{"formula": "adsorbate-free Rh(111)", "case": "reaction F* + BF2* → BF3 (ligand's removal by a reducing agent's fragment; following BF3 → BF2* + F*; the grafted B is bonded to two Rh of the surface), in-plane supercell area 0.99 nm²", "xc": "transition-state theory on rev-vdW-DF2//r2SCAN+rVV10", "remark": "not checked against measurements; its electronic state is in doubt; r2SCAN+rVV10's magnetism here may be an artefact", "log10 of the rate constant of crossing the barrier in s⁻¹ (100 °C)": 11.3, "log10 of the rate constant of crossing the barrier in s⁻¹ (200 °C)": 11.5, "log10 of the rate constant of crossing the barrier in s⁻¹ (300 °C)": 11.7, "log10 of the rate constant of crossing the barrier in s⁻¹ (400 °C)": 11.8}
{"formula": "clean Si(001) 2×1", "case": "reaction AsH3(g) → AsH2* + H* (dissociative adsorption) at facing atoms of two dimer rows (bare Si and bare Si), in-plane supercell area 2.36 nm²", "xc": "transition-state theory on HSE06-D3(BJ)//r2SCAN+rVV10", "remark": "r2SCAN+rVV10 missed its lab check on barriers; a state with two lone dangling bonds may have a lower, spin-polarized form", "log10 of the rate constant of crossing the barrier in s⁻¹ (from the adsorbed state, 400 °C)": 11.6, "log10 of the rate constant of crossing the barrier in s⁻¹ (from the adsorbed state, 600 °C)": 11.8, "log10 of the rate constant of crossing the barrier in s⁻¹ (from the adsorbed state, 800 °C)": 12.0, "log10 of the rate constant of crossing the barrier in s⁻¹ (from the adsorbed state, 1000 °C)": 12.1}
{"formula": "α-cristobalite SiO2(101) with 4.9 Q3 silanols (single Si-OH) per nm²", "case": "reaction O-H* + MgCp2 → O-Mg(C5H5)* + CpH (first ligand exchange), in-plane supercell area 1.63 nm²", "xc": "transition-state theory on r2SCAN+rVV10", "remark": "this method missed its lab check on barriers; the products lie above the transition state", "log10 of the rate constant of crossing the barrier in s⁻¹ (from the adsorbed state, 100 °C)": 9.3, "log10 of the rate constant of crossing the barrier in s⁻¹ (from the adsorbed state, 200 °C)": 10.0, "log10 of the rate constant of crossing the barrier in s⁻¹ (from the adsorbed state, 300 °C)": 10.4, "log10 of the rate constant of crossing the barrier in s⁻¹ (from the adsorbed state, 400 °C)": 10.8}
{"formula": "H-covered Ge(001)-2×1, strained by −1.5% in its plane", "case": "reaction H* + H* → H2(g) (recombinative desorption) with one atom from each of two neighbouring top atoms that aren't dimerised (GeH-H and GeH-H), 2.48 nm² cell", "xc": "transition-state theory on HSE06-D3(BJ)//r2SCAN+rVV10", "remark": "r2SCAN+rVV10 missed its lab check on barriers; a lower path may exist", "log10 of the rate constant of crossing the barrier in s⁻¹ (300 °C)": -3.0, "log10 of the rate constant of crossing the barrier in s⁻¹ (400 °C)": -0.2, "log10 of the rate constant of crossing the barrier in s⁻¹ (500 °C)": 1.9}
{"formula": "Si0.5Ge0.5(100)-(2×1) with one F per dimer atom", "case": "etch step (*Ge)SiF3 + *Ge-F → *Ge + *Ge + SiF4(g) (SiF4 leaving, with a neighbour's F; once the site has reacted with 2 F2), Si site with initial d(Si–F) = 1.56, 1.59, 1.59 Å and d(Si–Ge) = 2.36 Å, 1.22 nm² supercell", "xc": "transition-state theory on HSE06-D3(BJ)//r2SCAN+rVV10 with a ωB97M-V cluster correction", "remark": "r2SCAN+rVV10 missed its lab check on barriers; one random arrangement of the alloy", "log10 of the rate constant of crossing the barrier in s⁻¹ (25 °C)": 1.8, "log10 of the rate constant of crossing the barrier in s⁻¹ (250 °C)": 6.6, "log10 of the rate constant of crossing the barrier in s⁻¹ (600 °C)": 9.1}
{"formula": "hydroxyl-terminated α-Al2O3(0001), 15.3 bridging OH per nm²", "case": "reaction O-SiMe3* + ZnEt2 → O-ZnEt* + SiMe3Et (inhibitor's displacement; following O-H* + SiMe3(NMe2) → O-SiMe3* + HNMe2; the grafted Si is bonded to one O of the surface), in-plane supercell area 1.37 nm²", "xc": "transition-state theory on rev-vdW-DF2//r2SCAN+rVV10", "remark": "not checked against measurements; a lower path may exist", "log10 of the rate constant of crossing the barrier in s⁻¹ (from the adsorbed state, 100 °C)": -32.4, "log10 of the rate constant of crossing the barrier in s⁻¹ (from the adsorbed state, 200 °C)": -22.8, "log10 of the rate constant of crossing the barrier in s⁻¹ (from the adsorbed state, 300 °C)": -16.5, "log10 of the rate constant of crossing the barrier in s⁻¹ (from the adsorbed state, 400 °C)": -12.1}